Calculated properties

DFT (r2SCAN) gives orthorhombic Sc₂SeO₆ (space group P2₁2₁2₁, No. 19) a bulk modulus of 173 GPa. DFT (r2SCAN) predicts that tetragonal Zr₃Si₂ (space group P4/mbm, No. 127) has a bulk modulus of 138 GPa. r²SCAN+rVV10 gives tetragonal GaMg₂CuSe₄ (space group I4̄2m, No. 121) a bulk modulus of 60 GPa. r²SCAN+rVV10 predicts that orthorhombic InY₄Te₃ (space group Cmmm, No. 65) has a bulk modulus of 60 GPa.